Simulation summary

GaEt3 adsorbed on bare θ-TaN(0001), ending in Ta, coverage 1.12 per nm², intact by rev-vdW-DF2 (remark: the surface is metastable, as it has a lower form; at best metastable, as a reacted form is lower in r2SCAN+rVV10) → shortest bond length between an Ga atom of the adsorbate and an Ta atom of the surface 2.74 Å